Calculated properties

Calculations on the nitrogen–zinc complex (N(O)–Zn(Ga)) in β-gallium oxide (space group No. 12) (charge 0, on the O site with 3 Ga at 1.84 to 1.94 Å and the Ga site with 4 O at 1.84 to 1.87 Å, atom: N with 1 O at 1.57 Å, 2 Ga at 1.93 to 2.00 Å and 1 Zn at 2.00 Å, part of the defect) with PBEsol ΔSCF on r²SCAN geometries (remark: such values missed their lab check) yield a N 1s core-level shift with respect to N_O in the -1 charge state of 3.04 eV.

With rev-vdW-DF2//r²SCAN+rVV10, we obtain for the reaction GaCl3(g) → GaCl2* + Cl* (dissociative adsorption) at the two atoms of one dimer (bare As and bare As) on clean InAs(001)-β2(2×4) (outermost-layer dimer, 2.96 nm² slab cell) (remark: r2SCAN+rVV10 missed its lab check on barriers; a lower path may exist) a transition-state energy relative to the adsorbed state of 1.70 eV, a TS energy vs. separated reactants of 0.21 eV and a reverse activation barrier Ea(rev) of 0.00 eV.

Calculations on P trapped at a vacancy of N in TiAlN2 (space group I41/amd) (P next to 3 Al and 3 Ti) with RPBE on rescaled r²SCAN geometries (remark: not checked against measurements; the small cell strains the interstitial, raising its energy) yield an Eb of interstitial P to the vacancy (no ZPE, Eb > 0 for attraction) of 5.62 eV and an energy released when the vacancy captures an interstitial P atom (positive if exothermic, with r²SCAN zero-point correction) of 5.61 eV.

Calculations on Si self-diffusion along the Σ19 (331)[1-10] symmetric tilt grain boundary in diamond-cubic Si (charge 0) with PBEsol (remark: not checked against measurements) yield a Si self-interstitial migration energy along [11-6] of 1.31 eV.